First-principles data

CuNiSbS3 (space group P212121) was studied in r2SCAN, where its electron density-of-states effective mass equals 1.2 m₀, its conduction-band effective DOS at 300 K equals 3.3e+19 cm⁻³, its spacing of the two lowest CBs equals 0.17 eV, its hole eff. mass equals 1.0 m₀, its density of states effective mass of holes equals 2.5 m₀ and its effective density of states at the valence band edge at 300 K equals 9.8e+19 cm⁻³. Within r2SCAN+rVV10, C11H14ClNO (space group P-1) is found to have an electron density-of-states effective mass of 3.4 m₀, a conduction-band effective DOS at 300 K of 1.6e+20 cm⁻³, a spacing of the two lowest CBs of 0.14 eV, a hole eff. mass of 5.8 m₀, a density of states effective mass of holes of 5.5 m₀ and an effective density of states at the valence band edge at 300 K of 3.2e+20 cm⁻³.